First-principles data

Compound  System  Functional  Remark  Result
amorphous oxide of In and Zn in the atomic ratio 2:1  O atom (bonded to 4 In and 1 Zn; 3.48 Å from the defect) at interstitial H (charge +1; as a hydroxyl; nearest metals In at 2.6 Å, In at 2.6 Å, In at 2.6 Å, In at 2.7 Å and Zn at 2.8 Å)  HSE06 on r²SCAN geometries  such values missed their lab check; a learned potential made the glass; includes a lasting rearrangement of the glass  ¹⁷O quadrupole coupling C_Q (eQV_zz/h) -1.92 MHz
a-InGaZnO (In:Ga:Zn = 2:1:3)  O atom (bonded to 4 Zn; 3.22 Å from the defect) at interstitial H (charge -1; as H on metal; nearest metals Zn at 1.7 Å, Zn at 1.9 Å, Zn at 2.5 Å, Zn at 2.8 Å and Zn at 3.1 Å)  HSE06 on r²SCAN geometries  such values missed their lab check; a learned potential made the glass; usually not the lowest form at this charge; includes a lasting rearrangement of the glass  ¹⁷O quadrupole coupling C_Q (eQV_zz/h) 3.13 MHz
amorphous oxide of In and Ga in the atomic ratio 3:1  O atom (bonded to 3 In at 2.06 to 2.14 Å), pristine, quenched model 7  r²SCAN  such values missed their lab check; a learned potential made the glass  ¹⁷O quadrupole coupling C_Q (eQV_zz/h) 4.43 MHz; asymmetry parameter of the nuclear quadrupole interaction 0.30
a-InGaZnO (In:Ga:Zn = 1:3:6)  O atom (bonded to 1 In and 2 Zn; 3.41 Å from the defect) at interstitial H (charge -1; as a hydroxyl; nearest metals Zn at 2.6 Å, Zn at 2.6 Å, Zn at 2.6 Å, Ga at 2.7 Å and Zn at 2.7 Å)  LAK on r²SCAN geometries  such values missed their lab check; a learned potential made the glass; metals trap two of the electrons, and in HSE06 such forms are almost never as stable as charge +1; includes a lasting rearrangement of the glass  ¹⁷O quadrupole coupling C_Q (eQV_zz/h) -1.67 MHz
a-InGaZnO (In:Ga:Zn = 1:3:2)  O atom (bonded to 2 Ga and 1 Zn at 1.85 to 1.94 Å), pristine, quenched model 8  HSE06 on r²SCAN geometries  such values missed their lab check; a learned potential made the glass  ¹⁷O quadrupole coupling C_Q (eQV_zz/h) 3.00 MHz
amorphous Ga-Zn oxide (Ga:Zn = 2:1)  O atom (bonded to 3 Zn; 3.56 Å from the defect) at interstitial H (charge +1; as a hydroxyl; nearest metals Ga at 2.4 Å, Zn at 2.4 Å, Ga at 2.6 Å, Ga at 3.1 Å and Ga at 3.3 Å)  HSE06 on r²SCAN geometries  such values missed their lab check; a learned potential made the glass  ¹⁷O quadrupole coupling C_Q (eQV_zz/h) 4.52 MHz
amorphous oxide of In and Ga in the atomic ratio 2:1  O atom (bonded to 3 In at 2.07 to 2.17 Å), pristine, quenched model 4  r²SCAN  such values missed their lab check; a learned potential made the glass  ¹⁷O quadrupole coupling C_Q (eQV_zz/h) 3.22 MHz; asymmetry parameter of the nuclear quadrupole interaction 0.74
amorphous oxide of Ga and Zn in the atomic ratio 1:5  O atom (bonded to 4 Zn at 1.95 to 2.14 Å), pristine, quenched model 5  HSE06 on r²SCAN geometries  such values missed their lab check; a learned potential made the glass  ¹⁷O quadrupole coupling C_Q (eQV_zz/h) 1.63 MHz
amorphous oxide of In and Zn in the atomic ratio 1:1  O atom (bonded to 3 In and 1 Zn at 1.89 to 2.23 Å), pristine, quenched model 5  r²SCAN  such values missed their lab check; a learned potential made the glass  ¹⁷O quadrupole coupling C_Q (eQV_zz/h) -2.27 MHz; asymmetry parameter of the nuclear quadrupole interaction 0.46
amorphous oxide of Ga and Zn in the atomic ratio 5:1  O atom (bonded to 2 Ga and 1 Zn; 3.71 Å from the defect) at interstitial H (charge +1; as a hydroxyl; nearest metals Ga at 2.3 Å, Zn at 2.3 Å, Ga at 2.6 Å, Ga at 2.7 Å and Ga at 2.8 Å)  HSE06 on r²SCAN geometries  such values missed their lab check; a learned potential made the glass; includes a lasting rearrangement of the glass  ¹⁷O quadrupole coupling C_Q (eQV_zz/h) 5.71 MHz
a-InGaZnO (In:Ga:Zn = 3:2:1)  O atom (bonded to 2 In, 1 Ga and 1 Zn; 2.76 Å from the defect) at an O vacancy holding one H (charge -1; as H on metal; the missing O was bonded to 1 In, 1 Ga and 1 Zn; nearest metals In at 1.9 Å, Ga at 2.0 Å, Zn at 2.4 Å, In at 2.5 Å and Ga at 3.0 Å)  HSE06 on r²SCAN geometries  such values missed their lab check; a learned potential made the glass; it may ionize in a larger cell; metals trap two of the electrons, and in HSE06 such forms are almost never as stable as charge +1; includes a lasting rearrangement of the glass  ¹⁷O quadrupole coupling C_Q (eQV_zz/h) -3.13 MHz
low-density amorphous InGaZnO4 (4.75 g/cm³)  O atom (bonded to 2 In, 1 Ga and 1 Zn; 3.21 Å from the defect) at an O vacancy holding one H (charge +1; as H on metal; the missing O was bonded to 2 In and 1 Ga; nearest metals Ga at 1.7 Å, In at 2.2 Å, In at 2.3 Å, Ga at 3.0 Å and Zn at 3.1 Å)  HSE06 on r²SCAN geometries  such values missed their lab check; a learned potential made the glass  ¹⁷O quadrupole coupling C_Q (eQV_zz/h) 4.65 MHz
a-InGaZnO (In:Ga:Zn = 2:3:1)  O atom (bonded to 1 In, 1 Ga and 1 Zn; to 1 In, 2 Ga and 1 Zn without the defect; 3.37 Å from the defect) at an O vacancy holding one H (charge +1; as H on metal; the missing O was bonded to 2 In and 2 Ga; nearest metals Ga at 1.9 Å, Ga at 2.2 Å, In at 2.4 Å, In at 2.4 Å and Zn at 3.5 Å)  LAK on r²SCAN geometries  such values missed their lab check; a learned potential made the glass  ¹⁷O quadrupole coupling C_Q (eQV_zz/h) -3.68 MHz
amorphous form of Ga2O3  O atom (bonded to 3 Ga; 3.35 Å from the defect) at interstitial H (charge +1; as a hydroxyl; nearest metals Ga at 2.4 Å, Ga at 2.5 Å, Ga at 2.5 Å, Ga at 2.6 Å and Ga at 3.0 Å)  HSE06 on r²SCAN geometries  such values missed their lab check; a learned potential made the glass  ¹⁷O quadrupole coupling C_Q (eQV_zz/h) 6.40 MHz
amorphous oxide of Ga and Zn in the atomic ratio 1:1  O atom (bonded to 1 Ga and 3 Zn; 3.33 Å from the defect) at an O vacancy (charge 0; the missing O was bonded to 2 Ga and 1 Zn; nearest metals Ga at 1.4 Å, Zn at 1.9 Å, Ga at 2.0 Å, Ga at 3.3 Å and Ga at 3.4 Å)  r²SCAN  such values missed their lab check; a learned potential made the glass  ¹⁷O quadrupole coupling C_Q (eQV_zz/h) -3.56 MHz; asymmetry parameter of the nuclear quadrupole interaction 0.31
amorphous oxide of In and Ga in the atomic ratio 1:5  O atom (bonded to 3 Ga at 1.85 to 1.98 Å), pristine, quenched model 7  r²SCAN  such values missed their lab check; a learned potential made the glass  ¹⁷O quadrupole coupling C_Q (eQV_zz/h) 5.34 MHz; asymmetry parameter of the nuclear quadrupole interaction 0.47
a-InGaZnO (In:Ga:Zn = 2:1:2)  O atom (bonded to 1 In, 1 Ga and 1 Zn; 2.54 Å from the defect) at interstitial H (charge +1; as a hydroxyl; nearest metals Zn at 2.5 Å, Zn at 2.5 Å, Ga at 2.5 Å, In at 2.7 Å and In at 3.2 Å)  r²SCAN  such values missed their lab check; a learned potential made the glass  ¹⁷O quadrupole coupling C_Q (eQV_zz/h) 6.31 MHz; asymmetry parameter of the nuclear quadrupole interaction 0.40
amorphous oxide of In and Zn in the atomic ratio 5:1  O atom (bonded to 2 In and 1 Zn; 3.30 Å from the defect) at interstitial H (charge -1; as H on metal; nearest metals In at 1.9 Å, In at 2.0 Å, In at 2.8 Å, Zn at 3.0 Å and In at 3.2 Å)  LAK on r²SCAN geometries  such values missed their lab check; a learned potential made the glass; usually not the lowest form at this charge; includes a lasting rearrangement of the glass  ¹⁷O quadrupole coupling C_Q (eQV_zz/h) 5.88 MHz
amorphous In2O3  O atom (bonded to 3 In; 3.48 Å from the defect) at interstitial H (charge -1; as a hydroxyl; nearest metals In at 2.5 Å, In at 2.6 Å, In at 2.8 Å, In at 2.8 Å and In at 3.0 Å)  HSE06 on r²SCAN geometries  such values missed their lab check; a learned potential made the glass; it may ionize in a larger cell; metals trap two of the electrons, and in HSE06 such forms are almost never as stable as charge +1; includes a lasting rearrangement of the glass  ¹⁷O quadrupole coupling C_Q (eQV_zz/h) 1.86 MHz
amorphous In-Zn oxide (In:Zn = 1:2)  O atom (bonded to 1 In and 3 Zn; 2.77 Å from the defect) at an O vacancy holding two H (charge 0; as two H on metals; the missing O was bonded to 2 In and 2 Zn; nearest metals In at 2.1 Å, Zn at 2.2 Å, Zn at 2.4 Å, In at 2.8 Å and Zn at 3.0 Å)  r²SCAN  such values missed their lab check; a learned potential made the glass; includes a lasting rearrangement of the glass  ¹⁷O quadrupole coupling C_Q (eQV_zz/h) -1.17 MHz; asymmetry parameter of the nuclear quadrupole interaction 0.62
amorphous In-Zn oxide (In:Zn = 1:5)  O atom (bonded to 4 Zn; 2.57 Å from the defect) at interstitial H (charge -1; as H on metal; nearest metals Zn at 1.6 Å, Zn at 1.7 Å, Zn at 2.9 Å, Zn at 3.2 Å and Zn at 3.2 Å)  HSE06 on r²SCAN geometries  such values missed their lab check; a learned potential made the glass; usually not the lowest form at this charge; includes a lasting rearrangement of the glass  ¹⁷O quadrupole coupling C_Q (eQV_zz/h) 2.26 MHz
a-InGaZnO (In:Ga:Zn = 10:1:1)  O atom (bonded to 3 In at 2.03 to 2.10 Å), pristine, quenched model 7  HSE06 on r²SCAN geometries  such values missed their lab check; a learned potential made the glass; the sign means little, as η is near 1  ¹⁷O quadrupole coupling C_Q (eQV_zz/h) 4.31 MHz
a-InGaZnO (In:Ga:Zn = 1:2:1)  O atom (bonded to 2 Ga and 1 Zn; 3.24 Å from the defect) at an O vacancy holding one H (charge -1; as H on metal; the missing O was bonded to 2 Ga and 1 Zn; nearest metals Ga at 1.4 Å, Ga at 2.1 Å, Zn at 2.6 Å, Ga at 2.9 Å and Ga at 3.1 Å)  r²SCAN  such values missed their lab check; a learned potential made the glass; it may ionize in a larger cell; metals trap two of the electrons, and in HSE06 such forms are almost never as stable as charge +1  ¹⁷O quadrupole coupling C_Q (eQV_zz/h) 5.38 MHz; asymmetry parameter of the nuclear quadrupole interaction 0.54
amorphous oxide of In and Ga in the atomic ratio 1:2  O atom (neighbours Ga at 1.90 Å (which has 4 O), Ga at 1.97 Å (5 O), In at 2.20 Å (5 O), In at 2.24 Å (6 O); 2.45 Å from the defect) at an O vacancy holding one H (charge +1; as H on metal; the missing O was bonded to 1 In and 2 Ga; nearest metals Ga at 1.7 Å, In at 2.0 Å, Ga at 2.6 Å, Ga at 3.3 Å and In at 3.4 Å)  HSE06 on r²SCAN geometries  such values missed their lab check; a learned potential made the glass  ¹⁷O quadrupole coupling C_Q (eQV_zz/h) 2.68 MHz; asymmetry parameter of the nuclear quadrupole interaction 0.79